bare Ru(0001), full inhibitor layer of 1,2,4-triazole (bound by triazole → C2H3N3*), 1.57 nm² cell, 3.8 molecules per nm² | r2SCAN+rVV10 (remark: this method missed its lab check on layers' densities and losses) | mean reaction energy per molecule: -3.23 eV | adsorption reaction energy of the weakest-bound molecule in the layer (negative = exothermic): -3.27 eV
pristine Mo(110), full inhibitor layer of butanal (bound by butanal → C4H7O* + ½ H2), 1.54 nm² surface unit cell, packing density 5.9 molecules/nm² | rev-vdW-DF2//r2SCAN+rVV10 (remark: r2SCAN+rVV10 missed its lab check on layers' densities and losses) | mean reaction energy per molecule: -1.44 eV | adsorption reaction energy of the weakest-bound molecule in the layer (negative = exothermic): -0.43 eV
a-Ta$_2$O$_5$ (4.7 OH/nm²), full inhibitor layer of (dimethylamino)trimethylsilane (bound by SiMe3(NMe2) + H* → SiC3H9* + C2H7N), 1.27 nm² surface unit cell, packing density 3.9 molecules/nm² | HSE06-D3(BJ)//r2SCAN+rVV10 (remark: r2SCAN+rVV10 missed its lab check on layers' densities and losses; one patch of a glass that a learned potential made; the slab has a lower form) | mean reaction energy per molecule: -1.15 eV | adsorption reaction energy of the weakest-bound molecule in the layer (negative = exothermic): -0.81 eV
pristine W(110), full inhibitor layer of trimethoxy(propyl)silane (bound by Si(nPr)(OMe)3 → SiC5H13O2* + CH2O* + ½ H2), 1.48 nm² surface unit cell, packing density 2.0 molecules/nm² | RPBE//r2SCAN+rVV10 (remark: r2SCAN+rVV10 missed its lab check on layers' densities and losses; its electronic state is in doubt) | mean reaction energy per molecule: 0.61 eV | adsorption reaction energy of the weakest-bound molecule in the layer (negative = exothermic): 1.42 eV
bare Cu(111), full inhibitor layer of (diethylamino)trimethylsilane (bound by SiMe3(NEt2) → SiC7H18N* + ½ H2), 1.48 nm² cell, 1.3 molecules per nm² | r2SCAN+rVV10 (remark: this method missed its lab check on layers' densities and losses; the full layer is unfavourable at 200 °C and 100 Pa; this layer may not form) | mean reaction energy per molecule: -0.05 eV | adsorption reaction energy of the weakest-bound molecule in the layer (negative = exothermic): 0.03 eV
bare TiN(100), full inhibitor layer of (diethylamino)trimethylsilane (bound by SiMe3(NEt2) → SiC7H18N* + ½ H2), 1.78 nm² cell, 1.7 molecules per nm² | r2SCAN+rVV10 (remark: this method missed its lab check on layers' densities and losses; this layer may not form) | mean reaction energy per molecule: -0.72 eV | adsorption reaction energy of the weakest-bound molecule in the layer (negative = exothermic): -0.83 eV
Si(100)-(2×1):NH$_2$,H (one pair per dimer, NH$_2$ confined to one side of the dimer row), full inhibitor layer of butanethiol (bound by BuSH + NH2* → C4H9S* + NH3), 1.18 nm² surface unit cell, packing density 3.4 molecules/nm² | rev-vdW-DF2//r2SCAN+rVV10 (remark: r2SCAN+rVV10 missed its lab check on layers' densities and losses; this layer may not form) | mean reaction energy per molecule: -0.59 eV | adsorption reaction energy of the weakest-bound molecule in the layer (negative = exothermic): -0.51 eV
a-SiO$_2$ (4.1 OH/nm²), full inhibitor layer of tris(dimethylamino)(methyl)silane (bound by SiMe(NMe2)3 + H* → SiC5H15N2* + C2H7N), 1.45 nm² surface unit cell, packing density 1.4 molecules/nm² | HSE06-D3(BJ)//r2SCAN+rVV10 (remark: r2SCAN+rVV10 missed its lab check on layers' densities and losses; one patch of a glass that a learned potential made; the slab has a lower form) | mean reaction energy per molecule: -1.39 eV | adsorption reaction energy of the weakest-bound molecule in the layer (negative = exothermic): -1.34 eV